Calculated properties

crystal & symmetry & case & functional & 4ph scattering rate Γ$_{4ph}$ normalised by the total rate for heat-carrying modes at 300 K (BTE with r2SCAN force constants) [%] & κ-weighted median phonon MFP (r2SCAN, BTE, 300 K) [nm] \\
\hline
V$_8$O & C2/m & temperature: 300, grain: 20 & r²SCAN+rVV10 & 6.0 & 63.3 \\
MnPt$_2$Se$_6$ & P$\bar{3}$1m & temperature: 300 & r²SCAN+rVV10 & 4.0 & 68.3 \\